With HSE06, we obtain for indium occupying Ge or Si lattice sites at the interface of Si₀.₅Ge₀.₅ on (110)-oriented silicon (areal density 1.19 × 10¹⁴ cm⁻²) (remark: the alloy is an ordered stand-in) an energy difference ΔE for Si-site substitution in bulk-like Si, measured from the main interface site of 0.28 eV, a dopant energy on the Si lattice site in the second Si₀.₅Ge₀.₅ atomic layer from the interface, relative to the primary interface site of 0.00 eV, a dopant energy on the Ge lattice site in the second Si₀.₅Ge₀.₅ atomic layer from the interface, relative to the primary interface site of 0.05 eV and a relative energy (Si site in bulk-like Si₀.₅Ge₀.₅ vs. main interface site) of -0.02 eV.